formula  space group  functional  enthalpy of formation [eV atom⁻¹]
trigonal Mo1 Nb1 P3 Ta1  P3m1, No. 156  DFT (PBEsol)  -0.95
MgCdSe2  P3m1  DFT (PBEsol)  -0.89